DFT results

We ran HSE06 on r2SCAN+rVV10 geometries on a slab model of the orthorhombic Pca21 HfO2 (011) surface (free-standing, 8 cation layers) (polar axis: c, positive face: 1 × (O → N) per cell, negative face: 1 × (O → F) per cell, cell area: 37 Å²) (remark: not checked against measurements) and found that its surface energy γ (mean of both faces, relative to the crystal and free HF and NH3 and H2O at 0 K) is 1.70 J m-2, its energy relative to the bulk monoclinic (P21/c) phase and free HF and NH3 and H2O at 0 K is 565.2 meV per cation, its energy of the uncleaved crystal above the bulk monoclinic phase (space group P21/c) is 72.4 meV per cation and its vacuum level of the positively polarized surface relative to the negatively polarized surface is -0.15 eV.
When a free-standing (112) film of 12 cation layers cut from tetragonal (P42/nmc) ZrO2 (indexed on a 3.6 × 3.6 × 5.2 Å cell, bare) is calculated with one-shot HSE06 on r2SCAN+rVV10 orbitals and geometries (remark: not checked against measurements), the surface energy γ (mean of both faces) is 1.53 J m-2, the relative energy ΔE referenced to monoclinic P21/c bulk is 392.0 meV per cation and the energy of the uncleaved crystal above the bulk monoclinic phase (space group P21/c) is 96.6 meV per cation.
We ran PBEsol on r2SCAN+rVV10 geometries on a slab model of the monoclinic Hf0.5Zr0.5O2 (010) surface (P21/c, free-standing, 6 cation layers) (hafnium and zirconium occupying alternate planes, 4 H2O added to each face of the 27 Å² cell) (remark: the same calculation in r2SCAN+rVV10 missed its lab check) and found that its surface energy γ (mean of both faces, relative to the crystal and free H2O at 0 K) is -1.12 J m-2 and its E_ads per H2O on the clean slab (negative if exothermic) is -1.042 eV.